First-principles data

| crystal | space group | case | method | calculated energy band gap [eV] |
|---|---|---|---|---|
| Cs3ZnBr5 | I4/mcm | - | HSE06 | 5.0 |
| Li2ClF | P4/mmm | +1.5% uniaxial strain along [100] | GW (G₀W₀@PBE) | 9.7 |